First-principles data

## corundum (Al2O3), Au at the Al position, spin state with total moment 1 μB for defect charge +1 and 2 μB for defect charge 0
HSE06 hybrid DFT results
remark: such energies were too low in their lab check
vertical emission energy if radiative (electron capture at charge +1): 4.14 eV
vertical photoionization energy (electron release from charge 0): 6.94 eV
vertical emission energy if radiative (hole capture at charge 0): 1.17 eV
vertical photoionization energy (hole release from charge +1): 3.97 eV

## zinc blende InP, Pd at the In position, spin state with total moment 2 μB for defect charge +1 and 3 μB for defect charge 0
HISS results
remark: the same atoms are lower as another defect; the spin is unsure; such values missed their lab check
vertical emission energy if radiative (electron capture at charge +1): 1.48 eV
vertical photoionization energy (hole release from charge +1): 0.25 eV

## wurtzite OZn (P6_3mc), Pb at the Zn position, spin state with total moment 1 μB for defect charge +1 and 0 μB for defect charge 0
r2SCAN meta-GGA results
remark: such energies were too low in their lab check
vertical emission energy if radiative (electron capture at charge +1): 0.08 eV
vertical photoionization energy (hole release from charge +1): 1.18 eV

## β-N4Si3, N-site vacancy next to an interstitial H atom, N sublattice position coordinated by 3 Si atoms, mean separation 1.73 Å, total spin magnetization 1 μB (charge state +1), 0 μB (charge state 0), metastable state of the 0 defect
HSE06 hybrid DFT results
remark: one charge is never the lowest (negative U); such energies were too low in their lab check
vertical emission energy if radiative (electron capture at charge +1): 2.46 eV
vertical photoionization energy (electron release from charge 0): 5.34 eV
vertical emission energy if radiative (hole capture at charge 0): 0.42 eV
vertical photoionization energy (hole release from charge +1): 3.31 eV

## diamond cubic Si, Sb at a substitutional site next to Te at a substitutional site, spin state with total moment 1 μB for defect charge +2 and 0 μB for defect charge +1
DD-r2SCAN results
remark: it has rearranged away from the named sites; the pair isn't bound at some charges; such values missed their lab check
vertical emission energy if radiative (electron capture at charge +2): 0.60 eV
vertical photoionization energy (hole release from charge +2): 0.54 eV

## β-Ga2O3 (C2/m), Sn on Ga's site next to a vacancy of O, on the Ga site with 6 O neighbours at a mean 2.00 Å and the O site with 4 Ga neighbours at a mean 2.01 Å, net spin 1 μB at charge +2 and 0 μB at charge +1, in a metastable form at charge +2 and +1
r2SCAN meta-GGA results
remark: one charge is never the lowest (negative U); the pair isn't bound at some charges; such energies were too low in their lab check
vertical emission energy if radiative (electron capture at charge +2): 0.36 eV
vertical photoionization energy (electron release from charge +1): 2.57 eV

## monoclinic ZrO2 (P21/c), Cl on O's site, on the O site with 3 Zr neighbours at a mean 2.09 Å, net spin 0 μB at charge +3 and 1 μB at charge +2, in a metastable form at charge +2
HSE06 hybrid DFT results
remark: it has rearranged away from the named sites; the same atoms are lower as another defect; one charge is never the lowest (negative U); such energies were too low in their lab check
vertical emission energy if radiative (electron capture at charge +3): 0.98 eV

## HfO4Zr (Pc), O-site vacancy next to an interstitial H atom, O site, CN = 1 Hf + 2 Zr, ⟨d⟩ = 2.11 Å, M = 0 μB (q = +1) and 1 μB (q = 0)
HSE06 hybrid DFT results
remark: one charge is never the lowest (negative U); the host also self-traps holes; such energies were too low in their lab check
vertical emission energy if radiative (hole capture at charge 0): 4.06 eV

## C (Fd-3m), Co at a substitutional site, spin state with total moment 2 μB for defect charge -1 and 3 μB for defect charge -2
DD-r2SCAN results
remark: such values missed their lab check
vertical emission energy if radiative (electron capture at charge -1): 0.76 eV
vertical photoionization energy (electron release from charge -2): 1.20 eV
vertical emission energy if radiative (hole capture at charge -2): 4.38 eV
vertical photoionization energy (hole release from charge -1): 4.83 eV

## rutile TiO2 (P42/mnm), Rh on Ti's site, net spin 1 μB at charge 0 and 0 μB at charge -1
r2SCAN meta-GGA results
remark: depends on the cell's size; the host also self-traps holes; such energies were too low in their lab check
vertical emission energy if radiative (hole capture at charge -1): 0.17 eV
vertical photoionization energy (hole release from charge 0): 1.28 eV

## hexagonal La2O3 (P-3m1), Sc at the La position, spin state with total moment 1 μB for defect charge +1 and 0 μB for defect charge 0
DD-r2SCAN results
remark: the host also self-traps holes; such values missed their lab check
vertical emission energy if radiative (hole capture at charge 0): 0.08 eV
vertical photoionization energy (hole release from charge +1): 2.24 eV

## 4H-CSi, P at the Si position next to a Si-site vacancy, h and k Si sites, moment 3 μB for q = 0 and 2 μB for q = -1, metastable structure for q = -1
DD-r2SCAN results
remark: the spin is unsure; such values missed their lab check
vertical emission energy if radiative (electron capture at charge 0): 1.21 eV
vertical photoionization energy (electron release from charge -1): 1.83 eV
vertical emission energy if radiative (hole capture at charge -1): 1.67 eV
vertical photoionization energy (hole release from charge 0): 2.29 eV

## monoclinic HfO2 (P2_1/c), interstitial W atom, spin state with total moment 1 μB for defect charge +3 and 0 μB for defect charge +2
HISS results
remark: such values missed their lab check
vertical emission energy if radiative (electron capture at charge +3): 1.83 eV
vertical photoionization energy (electron release from charge +2): 3.67 eV

## h-BN (P6_3/mmc), B-site vacancy, spin state with total moment 1 μB for defect charge 0 and 2 μB for defect charge -1
HISS results
remark: may be a broken-symmetry spin state; such values missed their lab check
vertical emission energy if radiative (electron capture at charge 0): 3.39 eV
vertical photoionization energy (electron release from charge -1): 4.40 eV
vertical emission energy if radiative (hole capture at charge -1): 1.86 eV
vertical photoionization energy (hole release from charge 0): 2.87 eV

## rhombohedral LaAlO3 (R-3c), vacancy of La, net spin 2 μB at charge -1 and 1 μB at charge -2
HISS results
remark: such values missed their lab check
vertical emission energy if radiative (electron capture at charge -1): 3.50 eV
vertical photoionization energy (hole release from charge -1): 2.66 eV

## cubic O3Y2 (Ia-3), Sn at the Y position, on Y bonded to 6 O at 2.28 Å on average, magnetization 0 μB per cell at charge -1 and 1 μB per cell at charge -2
HISS results
remark: one charge is never the lowest (negative U); the host also self-traps holes; such values missed their lab check
vertical emission energy if radiative (hole capture at charge -2): 4.49 eV

## hexagonal GaN, interstitial Fe atom, spin state with total moment 5 μB for defect charge +3 and 4 μB for defect charge +2
HSE06 hybrid DFT results
remark: such energies were too low in their lab check
vertical emission energy if radiative (electron capture at charge +3): 2.54 eV
vertical photoionization energy (hole release from charge +3): 0.68 eV

## wurtzite BeO (P6_3mc), B at the Be position, spin state with total moment 1 μB for defect charge 0 and 0 μB for defect charge -1
HISS results
remark: one charge is never the lowest (negative U); such values missed their lab check
vertical emission energy if radiative (electron capture at charge 0): 0.69 eV
vertical photoionization energy (electron release from charge -1): 6.04 eV
vertical emission energy if radiative (hole capture at charge -1): 4.80 eV
vertical photoionization energy (hole release from charge 0): 10.15 eV

## GaInO4Zn (P2/m), Hf at the In position next to a Ga-site vacancy, ordered-cation cell, In site, coordination number 6 (O), d_avg = 2.19 Å, M = 1 μB (q = -1), M = 0 μB (q = -2)
DD-r2SCAN results
remark: such values missed their lab check
vertical emission energy if radiative (electron capture at charge -1): 0.58 eV
vertical photoionization energy (electron release from charge -2): 3.17 eV
vertical emission energy if radiative (hole capture at charge -2): 0.91 eV
vertical photoionization energy (hole release from charge -1): 3.50 eV

## CaF2 (Fm-3m), O on F's site, net spin 0 μB at charge +1 and 1 μB at charge 0
r2SCAN meta-GGA results
remark: such energies were too low in their lab check
vertical emission energy if radiative (electron capture at charge +1): 1.88 eV
vertical photoionization energy (hole release from charge +1): 6.15 eV

## MgO (Fm-3m), Hg on Mg's site, net spin 2 μB at charge +2 and 1 μB at charge +1
HISS results
remark: such values missed their lab check
vertical emission energy if radiative (electron capture at charge +2): 5.71 eV
vertical photoionization energy (hole release from charge +2): 2.10 eV

## cassiterite (O2Sn), Sc at the Sn position, spin state with total moment 1 μB for defect charge 0 and 0 μB for defect charge -1
HISS results
remark: such values missed their lab check
vertical emission energy if radiative (electron capture at charge 0): 1.36 eV
vertical photoionization energy (hole release from charge 0): 2.69 eV

## zinc blende GaP, Ti at the Ga position, spin state with total moment 1 μB for defect charge 0 and 2 μB for defect charge -1
DD-r2SCAN results
remark: such values missed their lab check
vertical emission energy if radiative (electron capture at charge 0): 0.74 eV
vertical photoionization energy (electron release from charge -1): 0.93 eV
vertical emission energy if radiative (hole capture at charge -1): 1.42 eV
vertical photoionization energy (hole release from charge 0): 1.62 eV

## wurtzite AlN, Mn at the Al position, spin state with total moment 3 μB for defect charge +1 and 4 μB for defect charge 0
HISS results
remark: such values missed their lab check
vertical emission energy if radiative (electron capture at charge +1): 4.29 eV
vertical photoionization energy (electron release from charge 0): 5.95 eV
vertical emission energy if radiative (hole capture at charge 0): 0.67 eV
vertical photoionization energy (hole release from charge +1): 2.32 eV

## cubic SeZn, Zn-site vacancy, spin state with total moment 1 μB for defect charge +1 and 0 μB for defect charge 0
DD-r2SCAN results
remark: the same atoms are lower as another defect; such values missed their lab check
vertical emission energy if radiative (electron capture at charge +1): 2.22 eV
vertical photoionization energy (hole release from charge +1): 0.59 eV

## Ge-I, B at a substitutional site next to N at a substitutional site, spin state with total moment 0 μB for defect charge 0 and 1 μB for defect charge -1
DD-r2SCAN results
remark: the pair isn't bound at some charges; such values missed their lab check
vertical emission energy if radiative (electron capture at charge 0): 0.16 eV
vertical photoionization energy (electron release from charge -1): 0.30 eV
vertical emission energy if radiative (hole capture at charge -1): 0.41 eV
vertical photoionization energy (hole release from charge 0): 0.54 eV